First-principles data

- RaAg2SnSe4 in I222: PET-MAD-S 1.6 (machine-learned potential) (remark: without LO-TO splitting) highest Γ-point phonon frequency 218 cm⁻¹
- Zn2Sn2AsSb3 in C2, Se substituting for Sb (site 1 of 2), 1 in 12: HSE06 hybrid DFT (remark: doubtful: it includes the strain energy of another functional's geometry) ΔE_sub 0.0 eV
- Sr2Ag2NiO2Se2 in I4/mmm, neutral Ag vacancy, 36-atom cell: PBEsol+DMFT largest persistent d-electron local moment in the paramagnet 1.585 Bohr magnetons, maximum short-time (τ = 0) d-shell moment 1.704 Bohr magnetons
- AgAuZr2(1 1 0) surface in P4/mmm, 4.3 Å slab: r2SCAN meta-GGA density of electronic states g(E) within roughly 0.2 eV on either side of the Fermi level 1.310 states/eV per atom
- Sc5Ru4Ga in P4/mmm, neutral Sc vacancy (site 2 of 3), 40-atom cell, from the pure elements: r2SCAN+rVV10 formation energy 5.4 eV
- CuIr2Zr in P4/mmm, Au replacing Ir, 6.25% Au substitution: r2SCAN meta-GGA unit cell dimension a 4.012 Å, c-axis lattice parameter 3.759 Å, doped-site bond distance d_avg, averaged over the 12 nearest neighbours 2.812 Å, ΔV/V (per-atom volumes) 0.649 %
- Cd3Zn4S7 in Cm, neutral Zn vacancy (site 2 of 4), 28-atom cell, from the pure elements: HSE06 hybrid DFT (remark: doubtful: it includes the strain energy of another functional's geometry) formation energy 5.2 eV
- VTiZr2N4 in R3m, Ni replacing vanadium, 1 in every 4 substituted: r2SCAN meta-GGA unit cell dimension a 3.130 Å, c-axis lattice parameter 30.19 Å, doped-site bond distance d_avg, averaged over the 6 nearest neighbours 2.263 Å, ΔV/V (per-atom volumes) 1.117 %
- AuNi3YB in P-31m, Ga replacing B, 1 in every 6 substituted: optB88-vdW density of electronic states g(E) within roughly 0.4 eV on either side of the Fermi level 0.481 states/eV per atom
- VTeSe4 in P-1, two-dimensional crystal, 1L nanosheet: r2SCAN+rVV10 calculated Eg 0.2 eV
- Ru2NbZr in P4/mmm, neutral Ru-on-Zr antisite defect, periodic cell with 32 atoms: r2SCAN meta-GGA mean outward displacement of first-shell atoms from the defect site 0.155 Å, largest host-atom relaxation distance 0.292 Å
- AlCd2AgSe4(1 0 0) surface in I-42m, 6.0 Å slab: DFT (PBEsol) E_surf 0.6 J/m^2
- ZnMg2O3, (001)-oriented slab, thickness ≈ 13 Å, indexed as {100} in the underlying cubic cell, Cd substituted for the outermost Zn: HSE12s conduction band minimum below the vacuum level 1.9 eV
- V4C3 in R-3m, (11-20) surface, 5.8 Å film: HSE06 hybrid DFT density of electronic states g(E) within roughly 0.2 eV on either side of the Fermi level 0.420 states/eV per atom
- Al8Ir2Ge(0 1 0) surface in C2/m, 7.1 Å slab: r2SCAN meta-GGA work function 4.3 eV
- CoLaGeN(1 0 0) surface in P4/nmm, 7.6 Å slab: HISS (remark: doubtful: this k-mesh is coarse for a metal) work function 2.7 eV
- Ni4Pd in C2/m: rMS-RPBEl calculated Eg 0.0 eV
- Rh3BaB2 in P6/mmm, Au replacing Rh, 1 in every 18 substituted: HSE06 hybrid DFT ΔE_sub 2.2 eV
- Zn2Au2Mg3 in Cmmm: PET-MAD-S 1.6 (machine-learned potential) average volume per atom 17 Å^3/atom
- CrNbHfN3 in C2/m: HSE06 hybrid DFT (remark: not the ground state; doubtful) average volume per atom 11 Å^3/atom
- Ag5PtNi3 in Imm2: PBEsol+DMFT largest persistent d-electron local moment in the paramagnet 0.476 Bohr magnetons, maximum short-time (τ = 0) d-shell moment 1.026 Bohr magnetons, mass enhancement m*/m 2.634
- MgTeMoO6 in P21212, sheet, 1 layer: r2SCAN+rVV10 average nearest-neighbor distance 1.840 Å, out-of-plane distance between the outermost atoms 7.553 Å, unit cell dimension a 4.988 Å, b lattice parameter 5.275 Å
- HfSc2N3 in P-3m1, P replacing N (next to 3 Hf and 3 Sc), 1 in every 12 substituted: r2SCAN+SOC density of electronic states g(E) within roughly 0.4 eV on either side of the Fermi level 0.182 states/eV per atom
- NbTi3Zr3N7 in Cm: HSE06 hybrid DFT density of electronic states g(E) within roughly 0.4 eV on either side of the Fermi level 0.304 states/eV per atom
- tellurium(0001) surface in P3_121, 6.0 Å slab: PBEsol+D3(BJ) E_vac − E_VBM 5.9 eV; vs measured: Te (P3121): ionisation energy 4.9 eV (photoemission threshold)
- ZnTe in P6422, C substituting for Zn, 1 in 12: N12 calculated width of the largest electronic gap close to EF 0.601 eV, calculated energy gap between occupied and unoccupied states 0.601 eV; vs measured: undoped ZnTe (F-43m): band gap 2.2 eV (approximate)
- NiCo3Mn4(1 0 0) surface in I4/mmm, 4.0 Å slab: HSE06 hybrid DFT calculated Eg 0.0 eV
- PdBaP(1 0 0) surface in I4_1md, 6.6 Å slab: TM (remark: doubtful: it includes the strain energy of another functional's geometry) E_surf 1.0 J/m^2
- zinc-blende boron phosphide in F-43m, Te replacing B, 1 in every 27 substituted: r2SCAN meta-GGA unit cell dimension a 4.588 Å, doped-site bond distance d_avg, averaged over the 4 nearest neighbours 2.443 Å, ΔV/V (per-atom volumes) 3.407 %
- Al4Ni3Pt in I4/mmm, neutral Pt vacancy defect, relative to the pure elements, supercell of 32 atoms: MACE-MPA-0 (machine-learned potential) formation energy 2.2 eV
- ordered Ge0.5Si3.5C in P1: GFN1-xTB (tight binding) average volume per atom 18 Å^3/atom
- HgYb(1 1 0) surface in Pm-3m, 15.6 Å slab: HSE06 hybrid DFT (remark: doubtful) density of electronic states g(E) within roughly 0.2 eV on either side of the Fermi level 0.557 states/eV per atom